| Crystal | Symmetry | Method | C–Cl nearest-neighbor distance [Å] |
|---|---|---|---|
| C₁₁H₁₂Cl₂N₂OS | P-1 | r2SCAN+rVV10 | 1.72 |